First-principles data

MgCu3O4 (space group Pm-3m) by r2SCAN+D3(BJ) (remark: doubtful: it includes the strain energy of another functional's geometry) => ΔH_mix relative to MgO (Fm-3m) and CuO (Fm-3m) -20.76 meV atom⁻¹